[r²SCAN] YCo(001) surface in I41/amd, no. 141: work function = 3.0 eV
[r²SCAN] HfMo2O6 in P21/c, no. 14: average volume per atom = 11 Å³ per atom
[r²SCAN] Ba3GaTiN4 in P-1, no. 2: average volume per atom = 19 Å³ per atom
[r²SCAN] LaI2 in I4/mmm, no. 139: density = 5.68 g/cm3, E_hull (compound itself excluded from the hull) = 33 meV/atom, cohesive energy per atom = 3.78 eV/atom, DOS(EF) = 0.38 per eV per atom
[r2SCAN+U] CaTi2O4 in Pnma, no. 62: density = 4.28 g/cm3, E_hull (compound itself excluded from the hull) = 15 meV/atom
[r²SCAN] Cu2RuO5 in Imma, no. 74: formation energy = -0.8 eV/atom
[r2SCAN+U+rVV10] AgVO2(NO3) in P21/m, no. 11: formation energy = -1.1 eV/atom
[r²SCAN] Fe2Al5Ge3 in P3m1, no. 156 (remark: the magnetic order is undecided): largest local moment = 2.79 μB, μ0M = 0.09 T, Fermi-level spin polarization magnitude = 0.00 %, magnetic energy difference ΔE = E_other − EFM (lowest-energy other order) = -1 meV per magnetic atom
[r2SCAN+U+rVV10] CrSnSeO4 in P1, no. 1: formation energy = -1.7 eV/atom
[r²SCAN] CaMn2Au4 in I4/mmm, no. 139: G-modulus = 33 GPa, Young modulus = 90 GPa
[r²SCAN] Li2Fe3Si3(001) surface in P4/nmm, no. 129: surface formation energy = 0.5 J/m²
[r²SCAN] NaGaTe2 in I4/mcm, no. 140: average volume per atom = 29 Å³ per atom